* LaPu₂Rb₃S₆ (space group C2/m): HSE06 calculated smallest direct band-gap energy E_g,dir 2.53 eV
* CsW(PO4)2 (space group C2/m): r2SCAN+U calculated smallest direct band-gap energy E_g,dir 1.90 eV, calculated band gap with SOC 1.77 eV
* C₉H₂₃N₃Si (space group P-1): HSE06 calculated smallest direct band-gap energy E_g,dir 5.50 eV, calculated band gap with SOC 5.35 eV
* KSe₄Tl₂U (space group P2/m): HSE06 calculated smallest direct band-gap energy E_g,dir 1.19 eV